DFT results

## Cd3Sn3Se5Te (space group C2/m)
r2SCAN meta-GGA results
mean Cd-site bond distance (CN = 6): 2.958 Å

## Cd4S3Te (space group C2/c)
GGA-PBEsol results
mean Cd-site bond distance (CN = 6): 2.791 Å

## CaCdMn8As4 (space group P2/m)
r2SCAN meta-GGA results
remark: doubtful: the cells may be in different spin or electronic states, so their differences needn't come from the stated change
mean Cd-site bond distance (CN = 6): 3.046 Å

## BaSr2CdTe4 (space group P2/m)
GGA-PBEsol results
mean Cd-site bond distance (CN = 6): 3.179 Å

## Cd6STeSe4 (space group C2/m)
r2SCAN meta-GGA results
mean Cd-site bond distance (CN = 6): 2.864 Å

## BaCdTiSe4 (space group P2_1/m)
r2SCAN meta-GGA results
mean Cd-site bond distance (CN = 6): 2.899 Å

## Sn2Cd2SeTe3 (space group C2/m)
GGA-PBEsol results
mean Cd-site bond distance (CN = 6): 3.006 Å

## MnCd2Bi3S6 (space group C2/m)
GGA-PBEsol results
remark: not the ground state
mean Cd-site bond distance (CN = 6): 2.622 Å